Simulation summary

We ran DFT-HSE06 on FrBrF₂ in R3̄m, rhombohedral and found that its calculated lowest direct bandgap is 4.96 eV, its calculated electronic band gap Eg with SOC included is 4.71 eV and its calculated smallest same-k valence-to-conduction gap with SOC is 4.81 eV.